Calculated properties

A neutral Ge-on-Si antisite defect (next to 2 Ge and 2 Si) in SnGeSi4 [I-4m2] (30-atom cell, from the pure elements) was studied in r2SCAN+SOC, where its formation energy equals -0.02 eV.

Within HSE12, SrAs2S6 [P-31m] is found to have a hole mass (harmonic mean over directions) of 0.608 m_e.

A neutral Zn-on-Te antisite defect (site 2 of 6) in ordered Cd0.375Zn0.625Te [Pmm2] (32-atom cell) was studied in r2SCAN+rVV10 (remark: doubtful), where its net spin moment of the cell equals 0.250 μB and its largest spin moment on one atom equals 0.027 μB.

A neutral S self-interstitial in Hf2ZrNbS8 [Pm] (24-atom cell) was studied in rVV10, where its density of states within about 0.4 eV of the Fermi level equals 0.192 states/eV per atom.

Within rVV10, LaHCl2 [R3m] is found to have a volume of 22.8 Å³ per atom.

Within hybrid DFT (HSE06), a neutral Ti vacancy in Ti6CN [P-31c] (48-atom cell) is found to have a density of states within about 0.4 eV of the Fermi level of 0.552 states/eV per atom.

Nb2Co3Sn [P6_3/mmc] was studied in DFT (LDA) (remark: doubtful: it includes the strain energy of another functional's geometry), where its formation energy equals -0.14 eV per atom.

Within hybrid DFT (HSE06), a (10-10) surface slab of ScZr2N3 (about 11 Å thick ({211} on the underlying cubic axes), with C for the outermost N) is found to have a calculated band gap of 0.00 eV.

Within hybrid DFT (HSE06), the (001) surface of FePt2Ni6 [C2/m] (21.6 Å film) (remark: doubtful: the cells may be in different spin or electronic states, so their differences needn't come from the stated change) is found to have a net magnetic moment of 1.02 μB per atom.

Within DFT-PBEsol, the (010) surface of Ba2ThAg2Se5 [C2/m] (4.3 Å film) is found to have an ionization potential of 4.80 eV.

Within DFT (r2SCAN), the (11-20) surface of Ba2AuN [R-3m] (18.0 Å film) is found to have an electron affinity of 1.81 eV.

La6PtZn5 [Cmmm] was studied in DFT-PBEsol, where its formation energy equals -0.40 eV per atom.